Relaxed structures from a DFT study of Ta(cyclo[CCHCHCHCH])(CO)4 adsorbed on N-terminated ε-TaN(10-11)

They can include metastable forms and reference structures, such as a clean host or a free molecule. Learned potentials proposed many of the starting structures, and made any amorphous part.

A slab (C9H4N84O4Ta85), relaxed in rev-vdW-DF2 with the first 98 atoms held:
186
Lattice="14.9646 0 0 -5.2147 13.088 0 0 0 27.5" pbc="T T F"
N 11.251 1.442 6
N 1.955 3.312 6
N 7.623 5.182 6
N -1.673 7.051 6
N 3.996 8.921 6
N 9.664 10.791 6
N 0.368 12.661 6
Ta 7.607 0.112 6.553
Ta 13.276 1.981 6.553
Ta 3.98 3.851 6.553
Ta 9.648 5.721 6.553
Ta 0.352 7.59 6.553
Ta 6.02 9.46 6.553
Ta -3.276 11.33 6.553
N 3.023 0.073 6.961
Ta 1.599 1.541 6.961
N 8.692 1.943 6.961
Ta 7.267 3.411 6.961
N -0.604 3.812 6.961
Ta -2.029 5.281 6.961
N 5.064 5.682 6.961
Ta 3.64 7.15 6.961
N 10.732 7.552 6.961
Ta 9.308 9.02 6.961
N 1.436 9.422 6.961
Ta 0.012 10.89 6.961
N 7.105 11.291 6.961
Ta 5.68 12.76 6.961
Ta 4.886 1.101 7.369
Ta 10.555 2.971 7.369
Ta 1.259 4.841 7.369
Ta 6.927 6.711 7.369
Ta -2.369 8.58 7.369
Ta 3.3 10.45 7.369
Ta 8.968 12.32 7.369
N -0.182 1.239 7.922
N 5.487 3.109 7.922
N 11.155 4.979 7.922
N 1.859 6.848 7.922
N 7.527 8.718 7.922
N -1.769 10.588 7.922
N 3.9 12.457 7.922
N 6.716 0.673 8.447
N 12.385 2.542 8.447
N 3.089 4.412 8.447
N 8.757 6.282 8.447
N -0.539 8.151 8.447
N 5.129 10.021 8.447
N -4.167 11.891 8.447
Ta 8.741 1.212 9
Ta -0.555 3.081 9
Ta 5.113 4.951 9
Ta 10.782 6.821 9
Ta 1.486 8.69 9
Ta 7.154 10.56 9
Ta -2.142 12.43 9
Ta 12.029 0.772 9.408
N 4.157 1.173 9.408
Ta 2.733 2.641 9.408
N 9.826 3.043 9.408
Ta 8.401 4.511 9.408
N 0.529 4.912 9.408
Ta -0.895 6.381 9.408
N 6.198 6.782 9.408
Ta 4.773 8.251 9.408
N -3.098 8.652 9.408
Ta 10.442 10.12 9.408
N 2.57 10.521 9.408
Ta 1.146 11.99 9.408
N 8.239 12.391 9.408
Ta 0.352 0.332 9.816
Ta 6.02 2.201 9.816
Ta 11.689 4.071 9.816
Ta 2.393 5.941 9.816
Ta 8.061 7.811 9.816
Ta -1.235 9.68 9.816
Ta 4.433 11.55 9.816
N 10.248 0.469 10.369
N 0.952 2.339 10.369
N 6.62 4.209 10.369
N 12.289 6.078 10.369
N 2.993 7.948 10.369
N 8.661 9.818 10.369
N -0.635 11.688 10.369
N 7.85 1.772 10.894
N -1.446 3.642 10.894
N 4.223 5.512 10.894
N 9.891 7.382 10.894
N 0.595 9.251 10.894
N 6.263 11.121 10.894
N -3.033 12.991 10.894
Ta 4.206 0.442 11.447
Ta 9.875 2.312 11.447
Ta 0.579 4.181 11.447
Ta 6.247 6.051 11.447
Ta -3.049 7.921 11.447
Ta 2.619 9.79 11.447
Ta 8.288 11.66 11.447
N 5.295 2.265 11.85
Ta 3.861 3.723 11.819
Ta 0.254 7.475 11.847
N -1.959 9.749 11.842
N 14.595 0.394 11.862
Ta 13.182 1.87 11.856
N 10.956 4.146 11.864
Ta 9.54 5.616 11.851
N 1.665 6.007 11.856
N 7.328 7.879 11.863
Ta 5.908 9.346 11.853
Ta -3.387 11.211 11.853
N 3.712 11.614 11.857
Ta 2.299 13.085 11.854
Ta 12.841 5.179 12.247
Ta 1.486 1.425 12.265
Ta 7.169 3.302 12.271
Ta 3.523 7.039 12.275
Ta 9.189 8.919 12.274
Ta -0.096 10.778 12.259
Ta 5.566 12.655 12.264
N 11.391 1.584 12.803
N 2.095 3.438 12.787
N 7.773 5.329 12.823
N -1.524 7.181 12.793
N 4.117 9.052 12.798
N 9.791 10.918 12.816
N 0.507 12.786 12.793
N 3.298 0.948 13.335
N 11.035 8.479 13.297
N 1.718 10.304 13.334
N 7.388 12.197 13.318
N 8.98 2.849 13.394
N -0.313 4.714 13.38
N 5.336 6.569 13.361
Ta 5.366 1.592 13.919
Ta 11.048 3.487 13.938
Ta 1.771 5.328 13.932
Ta 7.409 7.191 13.948
Ta -1.843 9.069 13.909
Ta 3.803 10.936 13.93
Ta 9.486 12.807 13.942
N 12.093 5.275 14.184
Ta 6.972 10.412 14.248
Ta 8.554 1.014 14.266
N 0.768 1.548 14.316
Ta -0.735 2.894 14.266
N 6.423 3.352 14.285
Ta 4.947 4.738 14.302
Ta 10.699 6.734 14.297
N 2.801 7.157 14.321
Ta 1.297 8.501 14.263
N 8.408 9.035 14.266
N -0.814 10.89 14.318
Ta -2.337 12.224 14.256
N 4.85 12.767 14.319
Ta 11.964 0.733 14.596
Ta 2.656 2.601 14.596
Ta 4.707 8.192 14.626
Ta 1.073 11.945 14.594
Ta 8.242 4.459 14.696
Ta -1.057 6.322 14.706
Ta 10.377 9.982 14.722
N 8.862 6.359 15.112
N -0.45 8.176 15.145
N 5.248 10.043 15.144
N -4.053 11.901 15.141
N 6.8 0.68 15.15
N 12.478 2.561 15.152
N 3.16 4.416 15.167
C 6.231 5.62 15.795
C 6.299 7.074 16.131
C 10.154 8.366 16.386
H 5.283 7.534 16.48
O -1.952 6.004 16.585
C 11.772 6.131 16.663
C 7.02 4.891 16.765
O 10.176 9.564 16.778
H 6.829 3.843 17.024
Ta 9.828 6.286 16.977
C 7.144 7.143 17.359
C 7.46 5.855 17.771
C 10.121 4.378 17.894
H 7.282 8.051 17.947
O 10.413 3.385 18.411
H 7.803 5.598 18.774
C 10.329 7.298 18.767
O 10.626 7.973 19.652

A slab (C9H4N84O4Ta85), relaxed in rev-vdW-DF2 with the first 98 atoms held:
186
Lattice="14.9646 0 0 -5.2147 13.088 0 0 0 27.5" pbc="T T F"
N 11.251 1.442 6
N 1.955 3.312 6
N 7.623 5.182 6
N -1.673 7.051 6
N 3.996 8.921 6
N 9.664 10.791 6
N 0.368 12.661 6
Ta 7.607 0.112 6.553
Ta 13.276 1.981 6.553
Ta 3.98 3.851 6.553
Ta 9.648 5.721 6.553
Ta 0.352 7.59 6.553
Ta 6.02 9.46 6.553
Ta -3.276 11.33 6.553
N 3.023 0.073 6.961
Ta 1.599 1.541 6.961
N 8.692 1.943 6.961
Ta 7.267 3.411 6.961
N -0.604 3.812 6.961
Ta -2.029 5.281 6.961
N 5.064 5.682 6.961
Ta 3.64 7.15 6.961
N 10.732 7.552 6.961
Ta 9.308 9.02 6.961
N 1.436 9.422 6.961
Ta 0.012 10.89 6.961
N 7.105 11.291 6.961
Ta 5.68 12.76 6.961
Ta 4.886 1.101 7.369
Ta 10.555 2.971 7.369
Ta 1.259 4.841 7.369
Ta 6.927 6.711 7.369
Ta -2.369 8.58 7.369
Ta 3.3 10.45 7.369
Ta 8.968 12.32 7.369
N -0.182 1.239 7.922
N 5.487 3.109 7.922
N 11.155 4.979 7.922
N 1.859 6.848 7.922
N 7.527 8.718 7.922
N -1.769 10.588 7.922
N 3.9 12.457 7.922
N 6.716 0.673 8.447
N 12.385 2.542 8.447
N 3.089 4.412 8.447
N 8.757 6.282 8.447
N -0.539 8.151 8.447
N 5.129 10.021 8.447
N -4.167 11.891 8.447
Ta 8.741 1.212 9
Ta -0.555 3.081 9
Ta 5.113 4.951 9
Ta 10.782 6.821 9
Ta 1.486 8.69 9
Ta 7.154 10.56 9
Ta -2.142 12.43 9
Ta 12.029 0.772 9.408
N 4.157 1.173 9.408
Ta 2.733 2.641 9.408
N 9.826 3.043 9.408
Ta 8.401 4.511 9.408
N 0.529 4.912 9.408
Ta -0.895 6.381 9.408
N 6.198 6.782 9.408
Ta 4.773 8.251 9.408
N -3.098 8.652 9.408
Ta 10.442 10.12 9.408
N 2.57 10.521 9.408
Ta 1.146 11.99 9.408
N 8.239 12.391 9.408
Ta 0.352 0.332 9.816
Ta 6.02 2.201 9.816
Ta 11.689 4.071 9.816
Ta 2.393 5.941 9.816
Ta 8.061 7.811 9.816
Ta -1.235 9.68 9.816
Ta 4.433 11.55 9.816
N 10.248 0.469 10.369
N 0.952 2.339 10.369
N 6.62 4.209 10.369
N 12.289 6.078 10.369
N 2.993 7.948 10.369
N 8.661 9.818 10.369
N -0.635 11.688 10.369
N 7.85 1.772 10.894
N -1.446 3.642 10.894
N 4.223 5.512 10.894
N 9.891 7.382 10.894
N 0.595 9.251 10.894
N 6.263 11.121 10.894
N -3.033 12.991 10.894
Ta 4.206 0.442 11.447
Ta 9.875 2.312 11.447
Ta 0.579 4.181 11.447
Ta 6.247 6.051 11.447
Ta -3.049 7.921 11.447
Ta 2.619 9.79 11.447
Ta 8.288 11.66 11.447
Ta 9.557 5.604 11.847
Ta 0.238 7.475 11.848
Ta 5.923 9.344 11.844
N -1.965 9.76 11.84
Ta -3.387 11.219 11.842
N 14.595 0.392 11.855
Ta 13.184 1.867 11.856
N 5.305 2.255 11.86
Ta 3.894 3.736 11.853
N 10.971 4.135 11.86
N 1.662 6.015 11.858
N 7.333 7.865 11.856
N 3.705 11.618 11.851
Ta 2.285 13.083 11.864
Ta 1.492 1.43 12.262
Ta 7.159 3.295 12.261
Ta 12.829 5.169 12.275
Ta 3.539 7.06 12.275
Ta 9.191 8.904 12.259
Ta -0.096 10.795 12.279
Ta 5.568 12.647 12.26
N 11.392 1.578 12.798
N 2.105 3.455 12.799
N 7.772 5.306 12.791
N -1.556 7.179 12.775
N 4.141 9.066 12.796
N 9.795 10.92 12.791
N 0.497 12.771 12.828
N 3.306 0.965 13.318
N 8.973 2.825 13.328
N 10.999 8.447 13.32
N 7.389 12.191 13.333
N -0.296 4.701 13.434
N 5.361 6.563 13.371
N 1.726 10.322 13.373
Ta 5.4 1.56 13.933
Ta 11.045 3.481 13.931
Ta 1.805 5.331 13.919
Ta 7.425 7.19 13.929
Ta -1.912 9.089 13.901
Ta 3.86 10.914 13.892
Ta 9.454 12.821 13.932
Ta 6.996 10.365 14.23
Ta 8.543 1.036 14.253
N 0.775 1.54 14.318
Ta -0.744 2.865 14.257
N 6.462 3.387 14.318
Ta 4.966 4.734 14.256
N 12.084 5.295 14.314
Ta 10.599 6.658 14.263
N 2.827 7.152 14.262
N 8.477 9.01 14.313
N -0.888 10.919 14.274
Ta -2.357 12.267 14.258
N 4.839 12.764 14.307
Ta 1.326 8.533 14.45
Ta 11.943 0.74 14.596
Ta 2.685 2.583 14.593
Ta 8.333 4.471 14.594
Ta -1.05 6.382 14.615
Ta 10.344 10.093 14.593
Ta 4.747 8.136 14.765
Ta 1.002 11.838 14.751
N 6.82 0.666 15.136
N -0.565 8.24 15.102
N 5.289 10.002 15.126
N 12.466 2.56 15.155
N 3.223 4.399 15.154
N 8.855 6.295 15.157
N -4.098 11.903 15.168
O 2.806 11.196 15.672
O 0.687 5.989 15.871
C 2.139 9.952 15.908
C 1.198 7.036 16.473
C 4.434 7.759 16.926
C 1.085 10.176 16.913
O 0.457 11.283 16.852
H 3.641 5.677 17.236
Ta 2.171 8.378 17.458
C 3.847 6.662 17.652
H 4.871 9.843 17.66
C 4.493 8.848 17.89
C 0.661 8.54 18.896
C 3.518 7.076 18.971
C 3.939 8.44 19.127
O -0.211 8.678 19.638
H 3.064 6.457 19.743
H 3.86 9.036 20.033

A slab (C9H4N84O4Ta85), relaxed in rev-vdW-DF2 with the first 98 atoms held:
186
Lattice="14.9646 0 0 -5.2147 13.088 0 0 0 27.5" pbc="T T F"
N 11.251 1.442 6
N 1.955 3.312 6
N 7.623 5.182 6
N -1.673 7.051 6
N 3.996 8.921 6
N 9.664 10.791 6
N 0.368 12.661 6
Ta 7.607 0.112 6.553
Ta 13.276 1.981 6.553
Ta 3.98 3.851 6.553
Ta 9.648 5.721 6.553
Ta 0.352 7.59 6.553
Ta 6.02 9.46 6.553
Ta -3.276 11.33 6.553
N 3.023 0.073 6.961
Ta 1.599 1.541 6.961
N 8.692 1.943 6.961
Ta 7.267 3.411 6.961
N -0.604 3.812 6.961
Ta -2.029 5.281 6.961
N 5.064 5.682 6.961
Ta 3.64 7.15 6.961
N 10.732 7.552 6.961
Ta 9.308 9.02 6.961
N 1.436 9.422 6.961
Ta 0.012 10.89 6.961
N 7.105 11.291 6.961
Ta 5.68 12.76 6.961
Ta 4.886 1.101 7.369
Ta 10.555 2.971 7.369
Ta 1.259 4.841 7.369
Ta 6.927 6.711 7.369
Ta -2.369 8.58 7.369
Ta 3.3 10.45 7.369
Ta 8.968 12.32 7.369
N -0.182 1.239 7.922
N 5.487 3.109 7.922
N 11.155 4.979 7.922
N 1.859 6.848 7.922
N 7.527 8.718 7.922
N -1.769 10.588 7.922
N 3.9 12.457 7.922
N 6.716 0.673 8.447
N 12.385 2.542 8.447
N 3.089 4.412 8.447
N 8.757 6.282 8.447
N -0.539 8.151 8.447
N 5.129 10.021 8.447
N -4.167 11.891 8.447
Ta 8.741 1.212 9
Ta -0.555 3.081 9
Ta 5.113 4.951 9
Ta 10.782 6.821 9
Ta 1.486 8.69 9
Ta 7.154 10.56 9
Ta -2.142 12.43 9
Ta 12.029 0.772 9.408
N 4.157 1.173 9.408
Ta 2.733 2.641 9.408
N 9.826 3.043 9.408
Ta 8.401 4.511 9.408
N 0.529 4.912 9.408
Ta -0.895 6.381 9.408
N 6.198 6.782 9.408
Ta 4.773 8.251 9.408
N -3.098 8.652 9.408
Ta 10.442 10.12 9.408
N 2.57 10.521 9.408
Ta 1.146 11.99 9.408
N 8.239 12.391 9.408
Ta 0.352 0.332 9.816
Ta 6.02 2.201 9.816
Ta 11.689 4.071 9.816
Ta 2.393 5.941 9.816
Ta 8.061 7.811 9.816
Ta -1.235 9.68 9.816
Ta 4.433 11.55 9.816
N 10.248 0.469 10.369
N 0.952 2.339 10.369
N 6.62 4.209 10.369
N 12.289 6.078 10.369
N 2.993 7.948 10.369
N 8.661 9.818 10.369
N -0.635 11.688 10.369
N 7.85 1.772 10.894
N -1.446 3.642 10.894
N 4.223 5.512 10.894
N 9.891 7.382 10.894
N 0.595 9.251 10.894
N 6.263 11.121 10.894
N -3.033 12.991 10.894
Ta 4.206 0.442 11.447
Ta 9.875 2.312 11.447
Ta 0.579 4.181 11.447
Ta 6.247 6.051 11.447
Ta -3.049 7.921 11.447
Ta 2.619 9.79 11.447
Ta 8.288 11.66 11.447
Ta 0.247 7.478 11.844
N -1.966 9.748 11.847
Ta 7.518 0 11.86
N 14.595 0.391 11.86
Ta 13.182 1.86 11.852
N 5.297 2.28 11.867
Ta 3.877 3.744 11.857
N 10.964 4.127 11.853
Ta 9.556 5.61 11.859
N 1.665 6.011 11.857
N 7.334 7.889 11.851
Ta 5.904 9.344 11.851
Ta -3.385 11.217 11.855
N 3.712 11.611 11.861
Ta 1.488 1.428 12.269
Ta 7.165 3.317 12.282
Ta 12.834 5.159 12.259
Ta 3.513 7.048 12.257
Ta 9.2 8.92 12.265
Ta -0.098 10.782 12.266
Ta 5.567 12.645 12.266
N 11.393 1.565 12.794
N 2.095 3.445 12.798
N 7.764 5.329 12.792
N -1.534 7.176 12.788
N 4.108 9.045 12.806
N 9.788 10.918 12.808
N 0.51 12.798 12.799
N 3.308 0.957 13.337
N -0.319 4.689 13.329
N 5.332 6.575 13.287
N 1.721 10.319 13.338
N 7.382 12.178 13.324
N 8.981 2.826 13.387
N 11.041 8.458 13.373
Ta 5.371 1.634 13.941
Ta 11.067 3.459 13.928
Ta 1.748 5.344 13.944
Ta 7.414 7.164 13.911
Ta -1.844 9.073 13.912
Ta 3.813 10.916 13.939
Ta 9.476 12.795 13.941
Ta 10.675 6.626 14.231
N 8.401 9.024 14.225
Ta 6.958 10.387 14.246
Ta 8.566 1.001 14.277
N 0.769 1.542 14.325
Ta -0.728 2.894 14.272
N 6.399 3.462 14.31
N 12.133 5.257 14.315
N 2.753 7.167 14.27
Ta 1.291 8.522 14.256
N -0.82 10.897 14.325
Ta -2.335 12.233 14.265
N 4.867 12.743 14.332
Ta 4.928 4.827 14.361
Ta 11.965 0.726 14.592
Ta 2.664 2.613 14.597
Ta -0.967 6.338 14.59
Ta 4.72 8.11 14.633
Ta 1.071 11.966 14.596
Ta 8.341 4.414 14.715
Ta 10.33 10.007 14.737
N 6.801 0.702 15.151
N 12.483 2.555 15.158
N 3.123 4.425 15.182
N 8.939 6.334 15.154
N -0.457 8.167 15.154
N 5.237 9.985 15.157
N -4.068 11.884 15.157
C 6.326 6.642 15.742
O 4.962 6.482 15.936
O 10.168 8.94 16.343
C 8.169 4.169 16.884
Ta 8.017 6.535 17.074
C 9.338 8.257 17.216
H 5.954 4.131 17.289
H 10.288 4.668 17.522
C 6.958 4.375 17.636
C 9.224 4.68 17.76
C 6.795 7.742 18.298
C 9.356 8.582 18.518
C 7.244 5.01 18.869
O 6.086 8.409 18.921
C 8.657 5.203 18.959
H 6.517 5.29 19.629
O 9.392 8.86 19.661
H 9.189 5.625 19.808

A slab (C9H4N84O4Ta85), relaxed in rev-vdW-DF2 with the first 98 atoms held:
186
Lattice="14.9646 0 0 -5.2147 13.088 0 0 0 27.5" pbc="T T F"
N 11.251 1.442 6
N 1.955 3.312 6
N 7.623 5.182 6
N -1.673 7.051 6
N 3.996 8.921 6
N 9.664 10.791 6
N 0.368 12.661 6
Ta 7.607 0.112 6.553
Ta 13.276 1.981 6.553
Ta 3.98 3.851 6.553
Ta 9.648 5.721 6.553
Ta 0.352 7.59 6.553
Ta 6.02 9.46 6.553
Ta -3.276 11.33 6.553
N 3.023 0.073 6.961
Ta 1.599 1.541 6.961
N 8.692 1.943 6.961
Ta 7.267 3.411 6.961
N -0.604 3.812 6.961
Ta -2.029 5.281 6.961
N 5.064 5.682 6.961
Ta 3.64 7.15 6.961
N 10.732 7.552 6.961
Ta 9.308 9.02 6.961
N 1.436 9.422 6.961
Ta 0.012 10.89 6.961
N 7.105 11.291 6.961
Ta 5.68 12.76 6.961
Ta 4.886 1.101 7.369
Ta 10.555 2.971 7.369
Ta 1.259 4.841 7.369
Ta 6.927 6.711 7.369
Ta -2.369 8.58 7.369
Ta 3.3 10.45 7.369
Ta 8.968 12.32 7.369
N -0.182 1.239 7.922
N 5.487 3.109 7.922
N 11.155 4.979 7.922
N 1.859 6.848 7.922
N 7.527 8.718 7.922
N -1.769 10.588 7.922
N 3.9 12.457 7.922
N 6.716 0.673 8.447
N 12.385 2.542 8.447
N 3.089 4.412 8.447
N 8.757 6.282 8.447
N -0.539 8.151 8.447
N 5.129 10.021 8.447
N -4.167 11.891 8.447
Ta 8.741 1.212 9
Ta -0.555 3.081 9
Ta 5.113 4.951 9
Ta 10.782 6.821 9
Ta 1.486 8.69 9
Ta 7.154 10.56 9
Ta -2.142 12.43 9
Ta 12.029 0.772 9.408
N 4.157 1.173 9.408
Ta 2.733 2.641 9.408
N 9.826 3.043 9.408
Ta 8.401 4.511 9.408
N 0.529 4.912 9.408
Ta -0.895 6.381 9.408
N 6.198 6.782 9.408
Ta 4.773 8.251 9.408
N -3.098 8.652 9.408
Ta 10.442 10.12 9.408
N 2.57 10.521 9.408
Ta 1.146 11.99 9.408
N 8.239 12.391 9.408
Ta 0.352 0.332 9.816
Ta 6.02 2.201 9.816
Ta 11.689 4.071 9.816
Ta 2.393 5.941 9.816
Ta 8.061 7.811 9.816
Ta -1.235 9.68 9.816
Ta 4.433 11.55 9.816
N 10.248 0.469 10.369
N 0.952 2.339 10.369
N 6.62 4.209 10.369
N 12.289 6.078 10.369
N 2.993 7.948 10.369
N 8.661 9.818 10.369
N -0.635 11.688 10.369
N 7.85 1.772 10.894
N -1.446 3.642 10.894
N 4.223 5.512 10.894
N 9.891 7.382 10.894
N 0.595 9.251 10.894
N 6.263 11.121 10.894
N -3.033 12.991 10.894
Ta 4.206 0.442 11.447
Ta 9.875 2.312 11.447
Ta 0.579 4.181 11.447
Ta 6.247 6.051 11.447
Ta -3.049 7.921 11.447
Ta 2.619 9.79 11.447
Ta 8.288 11.66 11.447
N 14.585 0.406 11.849
Ta 3.879 3.736 11.849
N 3.706 11.613 11.85
Ta 2.278 13.076 11.818
Ta 13.167 1.865 11.853
N 5.298 2.271 11.862
N 10.954 4.135 11.858
Ta 9.543 5.609 11.862
N 1.67 6.003 11.851
Ta 0.255 7.471 11.851
N 7.333 7.885 11.861
Ta 5.921 9.351 11.86
N -1.957 9.735 11.855
Ta -3.362 11.217 11.854
Ta 1.506 1.431 12.237
Ta 7.155 3.312 12.28
Ta 12.81 5.163 12.272
Ta 3.529 7.037 12.265
Ta 9.187 8.925 12.276
Ta -0.103 10.77 12.263
Ta 5.572 12.646 12.262
N 11.378 1.581 12.819
N 2.1 3.442 12.795
N 7.754 5.323 12.8
N -1.532 7.175 12.797
N 4.135 9.047 12.794
N 9.818 10.93 12.815
N 0.506 12.787 12.788
N -0.317 4.705 13.329
N 5.346 6.566 13.335
N 11.008 8.444 13.313
N 1.71 10.297 13.327
N 3.319 0.979 13.367
N 8.961 2.838 13.372
N 7.403 12.195 13.352
Ta 5.395 1.595 13.928
Ta 11.05 3.427 13.929
Ta 1.761 5.334 13.925
Ta 7.425 7.214 13.937
Ta -1.867 9.066 13.93
Ta 3.77 10.923 13.93
Ta 9.483 12.783 13.983
Ta 8.555 0.992 14.226
N 0.771 1.504 14.162
Ta -0.654 2.913 14.273
N 6.419 3.431 14.329
Ta 4.91 4.769 14.264
N 12.085 5.285 14.316
Ta 10.61 6.663 14.259
N 2.809 7.156 14.317
Ta 1.304 8.499 14.265
N -0.806 10.874 14.328
Ta -2.291 12.236 14.256
N 4.771 12.693 14.263
N 8.466 9.068 14.351
Ta 6.974 10.436 14.396
Ta -0.978 6.337 14.605
Ta 4.704 8.217 14.596
Ta 10.421 10.047 14.607
Ta 1.062 11.945 14.592
Ta 11.807 0.671 14.741
Ta 2.566 2.58 14.706
Ta 8.312 4.449 14.68
N 12.509 2.627 15.134
N 3.163 4.433 15.148
N 8.872 6.317 15.142
N 6.798 0.672 15.154
N -0.443 8.154 15.156
N 5.171 10.028 15.185
N -3.998 11.849 15.164
C 8.277 13.016 15.769
O 7.237 12.036 15.925
C 9.916 1.99 15.965
C 9.848 3.498 15.987
H 8.911 1.518 16.196
C 0.363 2.192 16.611
O 1.613 2.264 16.551
Ta 13.39 1.916 16.919
C 10.816 1.527 17.052
C 10.654 3.867 17.105
H 10.82 4.898 17.425
H 10.598 0.592 17.572
C 11.195 2.746 17.767
C 13.666 0.241 18.192
C -0.789 2.929 18.615
H 11.531 2.764 18.804
O 8.622 12.362 18.797
O -0.273 3.47 19.497

A slab (C9H4N84O4Ta85), relaxed in rev-vdW-DF2 with the first 98 atoms held:
186
Lattice="14.9646 0 0 -5.2147 13.088 0 0 0 27.5" pbc="T T F"
N 11.251 1.442 6
N 1.955 3.312 6
N 7.623 5.182 6
N -1.673 7.051 6
N 3.996 8.921 6
N 9.664 10.791 6
N 0.368 12.661 6
Ta 7.607 0.112 6.553
Ta 13.276 1.981 6.553
Ta 3.98 3.851 6.553
Ta 9.648 5.721 6.553
Ta 0.352 7.59 6.553
Ta 6.02 9.46 6.553
Ta -3.276 11.33 6.553
N 3.023 0.073 6.961
Ta 1.599 1.541 6.961
N 8.692 1.943 6.961
Ta 7.267 3.411 6.961
N -0.604 3.812 6.961
Ta -2.029 5.281 6.961
N 5.064 5.682 6.961
Ta 3.64 7.15 6.961
N 10.732 7.552 6.961
Ta 9.308 9.02 6.961
N 1.436 9.422 6.961
Ta 0.012 10.89 6.961
N 7.105 11.291 6.961
Ta 5.68 12.76 6.961
Ta 4.886 1.101 7.369
Ta 10.555 2.971 7.369
Ta 1.259 4.841 7.369
Ta 6.927 6.711 7.369
Ta -2.369 8.58 7.369
Ta 3.3 10.45 7.369
Ta 8.968 12.32 7.369
N -0.182 1.239 7.922
N 5.487 3.109 7.922
N 11.155 4.979 7.922
N 1.859 6.848 7.922
N 7.527 8.718 7.922
N -1.769 10.588 7.922
N 3.9 12.457 7.922
N 6.716 0.673 8.447
N 12.385 2.542 8.447
N 3.089 4.412 8.447
N 8.757 6.282 8.447
N -0.539 8.151 8.447
N 5.129 10.021 8.447
N -4.167 11.891 8.447
Ta 8.741 1.212 9
Ta -0.555 3.081 9
Ta 5.113 4.951 9
Ta 10.782 6.821 9
Ta 1.486 8.69 9
Ta 7.154 10.56 9
Ta -2.142 12.43 9
Ta 12.029 0.772 9.408
N 4.157 1.173 9.408
Ta 2.733 2.641 9.408
N 9.826 3.043 9.408
Ta 8.401 4.511 9.408
N 0.529 4.912 9.408
Ta -0.895 6.381 9.408
N 6.198 6.782 9.408
Ta 4.773 8.251 9.408
N -3.098 8.652 9.408
Ta 10.442 10.12 9.408
N 2.57 10.521 9.408
Ta 1.146 11.99 9.408
N 8.239 12.391 9.408
Ta 0.352 0.332 9.816
Ta 6.02 2.201 9.816
Ta 11.689 4.071 9.816
Ta 2.393 5.941 9.816
Ta 8.061 7.811 9.816
Ta -1.235 9.68 9.816
Ta 4.433 11.55 9.816
N 10.248 0.469 10.369
N 0.952 2.339 10.369
N 6.62 4.209 10.369
N 12.289 6.078 10.369
N 2.993 7.948 10.369
N 8.661 9.818 10.369
N -0.635 11.688 10.369
N 7.85 1.772 10.894
N -1.446 3.642 10.894
N 4.223 5.512 10.894
N 9.891 7.382 10.894
N 0.595 9.251 10.894
N 6.263 11.121 10.894
N -3.033 12.991 10.894
Ta 4.206 0.442 11.447
Ta 9.875 2.312 11.447
Ta 0.579 4.181 11.447
Ta 6.247 6.051 11.447
Ta -3.049 7.921 11.447
Ta 2.619 9.79 11.447
Ta 8.288 11.66 11.447
Ta 9.555 5.608 11.847
N 1.656 6.003 11.846
Ta 0.24 7.472 11.831
Ta 5.924 9.347 11.848
N -1.97 9.75 11.848
N 14.591 0.398 11.853
Ta 13.179 1.87 11.858
N 5.299 2.263 11.859
Ta 3.886 3.736 11.852
N 10.977 4.14 11.866
N 7.341 7.878 11.861
Ta -3.391 11.217 11.862
N 3.704 11.613 11.865
Ta 2.291 13.087 11.863
Ta 1.488 1.429 12.257
Ta 7.153 3.301 12.263
Ta 12.842 5.177 12.287
Ta 3.539 7.034 12.263
Ta 9.185 8.927 12.269
Ta -0.099 10.786 12.268
Ta 5.556 12.637 12.274
N 11.384 1.569 12.801
N 2.098 3.444 12.786
N 7.77 5.313 12.795
N -1.53 7.183 12.821
N 4.148 9.053 12.807
N 9.769 10.93 12.791
N 0.493 12.785 12.808
N 3.303 0.967 13.311
N 8.969 2.836 13.322
N 5.367 6.558 13.319
N 1.752 10.356 13.328
N 7.377 12.184 13.337
N 10.984 8.439 13.352
N -0.3 4.71 13.456
Ta 5.393 1.575 13.932
Ta 11.033 3.469 13.936
Ta 1.809 5.308 13.906
Ta 7.433 7.214 13.931
Ta -1.957 9.059 13.907
Ta 9.46 12.815 13.921
Ta 3.815 10.897 13.951
Ta 10.586 6.617 14.248
Ta 1.466 8.545 14.227
Ta 8.567 1.048 14.264
N 0.778 1.539 14.312
Ta -0.739 2.864 14.259
N 6.439 3.413 14.322
Ta 4.957 4.77 14.28
N 12.061 5.279 14.273
N 2.876 7.108 14.328
N 8.455 9.042 14.307
Ta 6.972 10.379 14.267
N -0.856 10.89 14.338
Ta -2.336 12.286 14.257
N 4.828 12.746 14.347
Ta 11.94 0.739 14.602
Ta 2.676 2.59 14.585
Ta 8.329 4.469 14.593
Ta 4.746 8.166 14.606
Ta 10.389 10.071 14.653
Ta 1.025 11.901 14.686
Ta -1.016 6.3 14.825
N -0.37 8.254 14.888
N 6.834 0.691 15.144
N -4.071 11.951 15.13
N 12.465 2.557 15.159
N 3.187 4.42 15.163
N 8.856 6.287 15.157
N 5.249 9.988 15.173
O 2.588 11.026 15.84
C -2.818 9.218 15.868
C 1.625 10.079 15.982
Ta -0.37 9.645 16.393
O 11.038 9.248 16.517
H 0.28 4.067 16.779
C -0.222 5.034 16.809
C 0.433 6.315 16.792
H 1.515 6.45 16.769
H 12.589 4.49 16.981
C -1.605 5.258 16.957
C -0.545 7.359 17.013
C -1.809 6.673 17.072
H -2.772 7.136 17.268
C -1.457 11.269 17.293
O -2.06 12.017 17.938
C 0.214 9.578 18.429
O 0.556 9.52 19.526
